Calculated properties

Within DFT-PBEsol, Ba2SrTi3O9 (space group Cm) (biaxial ε∥ = +1.5%, (001) plane) is found to have a lattice constant a of 5.707 Å, a lattice constant b of 17.07 Å, a lattice constant c of 3.910 Å, a density of 5.668 g/cm³, a mean distance to the nearest neighbour of 2.056 Å and a shortest distance from Ba to its first shell of neighbours of 2.752 Å. GeSi3O8 (space group Pmmm) (-1% uniaxial strain along [001]) was studied in DFT-PBEsol, where its lattice constant a equals 2.742 Å, its lattice constant b equals 5.998 Å, its lattice constant c equals 5.972 Å, its density equals 4.816 g/cm³, its mean distance to the nearest neighbour equals 1.786 Å and its shortest distance from Ge to its first shell of neighbours equals 1.841 Å.